Computed values

According to r2SCAN meta-GGA, monoclinic Tm2Mo2C3 [C2/m, monoclinic] has a thulium 5d occupation number per atom of 2.0, a molybdenum 4d occupation number per atom of 5.0, an occupied Mo 4d band center relative to the Fermi level of -3.38 eV, a carbon 2p occupation number per atom of 3.2 and an occupied C 2p band center relative to the Fermi level of -3.73 eV. At the r2SCAN+rVV10 level, monoclinic SrPb2Sn3Te6 [C2/m, monoclinic] shows a tellurium 5s occupation number per atom of 1.8, a DOS-weighted average of E − E_VBM over occupied Te 5s states of -11.02 eV, a tellurium 5p occupation number per atom of 4.5 and a DOS-weighted average of E − E_VBM over occupied Te 5p states of -2.35 eV. At the r2SCAN meta-GGA level, Pd6Sn2Sb [P-62m] shows an antimony 5s occupation number per atom of 1.6, an occupied Sb 5s band center relative to the Fermi level of -10.47 eV, an antimony 5p occupation number per atom of 3.3 and an occupied Sb 5p band center relative to the Fermi level of -4.72 eV. At the r2SCAN meta-GGA level, orthorhombic Sc11Mg9Ni4 [Cmmm, orthorhombic] shows a scandium 3d occupation number per atom of 2.0, an occupied Sc 3d band center relative to the Fermi level of -1.25 eV, a nickel 3d occupation number per atom of 8.9 and an occupied Ni 3d band center relative to the Fermi level of -2.02 eV.